{"formula": "Ru at the coincidence interface of Cu(111) with two sheets of graphene", "case": "one solute atom per 0.66 nm², matched at 12:13 surface cells, rotated by 16.1°, graphene strained by -1.5% and -1.5%", "xc": "RPBE+D4", "remark": "the same calculation in r2SCAN missed its lab check; an idealized interface, with no sites tried inside the graphene", "Rice-Wang embrittlement energy per solute atom, signed negative for embrittlers and positive for cohesion enhancers, solute ending up on the Cu fracture surface [eV]": 0.04}